## monoclinic CoVS₃ (space group P2₁/m)
MACE-MPA-0 (machine-learned potential) results
formation energy: -0.67 eV/atom

## orthorhombic KRbTiCl₅ (space group Pmmm), m/n superlattice, m = 1, n = 1
DFT-r2SCAN results
density of states within about 0.4 eV of the Fermi level: 0.267 states/eV per atom
spin polarisation near the Fermi level: 99.99 %
largest spin moment on one atom: 0.872 μB